| formula | space group | method | calculated direct gap Eg^dir [eV] |
|---|---|---|---|
| Li2GaMoO4 | Cc, #9 | r²SCAN+U | 2.76 |
| RbBa2Nb3O10 | P4/mmm | hybrid DFT (HSE06) | 3.23 |